{"formula": "amorphous SiC:H with a hydrogen content of 42 at.% (simulation cell Si40C44H60)", "case": "reaction Si-Si + H2O → Si-OH + H-Si of one molecule with one Si-Si bond, at one 2.4 Å bond picked for a low transition state, with the attacked Si bonded to 3 C and 1 Si, and the leaving Si to 3 C and 1 Si at angles of 96°, 101° and 118° to the bond, in the product", "xc": "r2SCAN+rVV10", "remark": "the glass is a bond-switching model", "distance from the attacked Si to the leaving Si [Å]": 3.58, "distance from the attacked Si to the molecule's O [Å]": 1.67, "distance from the molecule's O to the transferred H [Å]": 4.09, "distance from the leaving Si to the transferred H [Å]": 1.49}